First-principles data

Q: What does DFT (r2SCAN) give for CrV$_{4}$ [No. 166]?
A: The average spin moment m$_{s}$ per Cr site including the moments it induces is 0.80 Bohr magnetons.

Q: What does DFT (r2SCAN) give for BaCuS$_{3}$Ti [No. 63]?
A: The average spin moment m$_{s}$ per Ti site including the moments it induces is 1 Bohr magnetons.

Q: What does r2SCAN+U give for F$_{7}$Na$_{3}$W [No. 8]?
A: The average spin moment m$_{s}$ per W site including the moments it induces is 2 Bohr magnetons.

Task: estimate the DFT (r2SCAN) result for Ag3Zn4F12 [Im-3].
Answer: average spin moment m$_{s}$ per Ag site including the moments it induces 0.33 Bohr magnetons

Q: What does DFT (r2SCAN) give for MnIrO4 [I41md]?
A: The average spin moment m$_{s}$ per Mn site including the moments it induces is 2.03 Bohr magnetons.

Task: estimate the r2SCAN+U result for Ba2NiTeO6 [R-3m].
Answer: average spin moment m$_{s}$ per Ni site including the moments it induces 2 Bohr magnetons

Q: What does r2SCAN+U give for juangodoyite C$_{2}$CuNa$_{2}$O$_{6}$?
A: The average spin moment m$_{s}$ per Cu site including the moments it induces is 1 Bohr magnetons.

Q: What does r2SCAN+U give for K$_{2}$Co(HPO$_{3}$)$_{2}$·2H$_{2}$O [No. 12]?
A: The average spin moment m$_{s}$ per Co site including the moments it induces is 3 Bohr magnetons.

Task: estimate the DFT (r2SCAN) result for BaF$_{12}$Pd$_{4}$ [No. 229].
Answer: average spin moment m$_{s}$ per Pd site including the moments it induces 1.02 Bohr magnetons

Task: estimate the DFT (r2SCAN) result for MnNiZr [No. 74].
Answer: average spin moment m$_{s}$ per Mn site including the moments it induces 2.7 Bohr magnetons

Q: What does r2SCAN+U give for EuGe3 [P63/mmc]?
A: The average spin moment m$_{s}$ per Eu site including the moments it induces is 7.02 Bohr magnetons.

Task: estimate the DFT (r2SCAN) result for FeMnV$_{2}$ [No. 225] (remark: may be wrong, to judge by measurements).
Answer: average spin moment m$_{s}$ per V site including the moments it induces 2.18 Bohr magnetons, average spin moment m$_{s}$ per Mn site including the moments it induces 2.84 Bohr magnetons and average spin moment m$_{s}$ per Fe site including the moments it induces 2.51 Bohr magnetons

Task: estimate the DFT (r2SCAN) result for Ge$_{2}$LaMnNi [No. 119].
Answer: average spin moment m$_{s}$ per Mn site including the moments it induces 4.09 Bohr magnetons

Task: estimate the r2SCAN+U+rVV10 result for Na$_{2}$Co$_{2}$(C$_{2}$O$_{4}$)$_{3}$·2H$_{2}$O [No. 14].
Answer: average spin moment m$_{s}$ per Co site including the moments it induces 3 Bohr magnetons

Q: What does DFT (r2SCAN) give for NiCoCrO4 [P41]?
A: The average spin moment m$_{s}$ per Ni site including the moments it induces is 1.9 Bohr magnetons and the average spin moment m$_{s}$ per Cr site including the moments it induces is 2.9 Bohr magnetons.

Task: estimate the r2SCAN+rVV10 result for C$_{6}$H$_{4}$Cl$_{2}$N$_{2}$NiO [No. 13].
Answer: average spin moment m$_{s}$ per Ni site including the moments it induces 2 Bohr magnetons

Task: estimate the r2SCAN+U result for CuEuSn$_{2}$ [No. 63].
Answer: average spin moment m$_{s}$ per Eu site including the moments it induces 7.09 Bohr magnetons

Task: estimate the DFT (r2SCAN) result for Mn$_{3}$Mo$_{4}$ [No. 191].
Answer: average spin moment m$_{s}$ per Mn site including the moments it induces 2.3 Bohr magnetons

Task: estimate the r2SCAN+U result for As$_{2}$BaMoO$_{8}$ [No. 147].
Answer: average spin moment m$_{s}$ per Mo site including the moments it induces 2 Bohr magnetons

Q: What does r2SCAN+U give for ScTiO3 [R-3]?
A: The average spin moment m$_{s}$ per Ti site including the moments it induces is 1 Bohr magnetons.

Task: estimate the DFT (r2SCAN) result for GaNb$_{6}$V [No. 200].
Answer: average spin moment m$_{s}$ per V site including the moments it induces 1.16 Bohr magnetons

Q: What does r2SCAN+U give for BaF$_{6}$SnV [No. 1]?
A: The average spin moment m$_{s}$ per V site including the moments it induces is 3 Bohr magnetons.

Q: What does DFT (r2SCAN) give for Ca$_{2}$FeIr$_{3}$Si$_{4}$ [No. 115]?
A: The average spin moment m$_{s}$ per Fe site including the moments it induces is 1.61 Bohr magnetons.

Q: What does r2SCAN+U give for Ba$_{2}$MnO$_{6}$Pt [No. 164]?
A: The average spin moment m$_{s}$ per Mn site including the moments it induces is 3 Bohr magnetons.

Task: estimate the r2SCAN+U result for CoO$_{10}$P$_{2}$Ti$_{2}$ [No. 14].
Answer: average spin moment m$_{s}$ per Co site including the moments it induces 3 Bohr magnetons

Task: estimate the r2SCAN+U result for Ba2NiMnClF7 [P21/m].
Answer: average spin moment m$_{s}$ per Ni site including the moments it induces 2 Bohr magnetons and average spin moment m$_{s}$ per Mn site including the moments it induces 5 Bohr magnetons

Q: What does r2SCAN+U give for F$_{6}$MnSn$_{2}$ [No. 15]?
A: The average spin moment m$_{s}$ per Mn site including the moments it induces is 5 Bohr magnetons.

Q: What does r2SCAN+U+rVV10 give for (NH$_{4}$)$_{2}$Cu(PO$_{3}$F)$_{2}$·2H$_{2}$O [No. 12]?
A: The average spin moment m$_{s}$ per Cu site including the moments it induces is 1 Bohr magnetons.

Task: estimate the r2SCAN+U result for KTi(SO4)2·H2O [P2_1/m].
Answer: average spin moment m$_{s}$ per Ti site including the moments it induces 1 Bohr magnetons

Q: What does DFT (r2SCAN) give for FSe$_{2}$Tl$_{2}$V [No. 11]?
A: The average spin moment m$_{s}$ per V site including the moments it induces is 2 Bohr magnetons.

Q: What does DFT (r2SCAN) give for Ba$_{2}$FeN$_{2}$ [No. 12]?
A: The average spin moment m$_{s}$ per Fe site including the moments it induces is 3.05 Bohr magnetons.

Q: What does DFT (r2SCAN) give for CoIn$_{2}$La$_{6}$Zn [No. 148]?
A: The average spin moment m$_{s}$ per Co site including the moments it induces is 1.39 Bohr magnetons.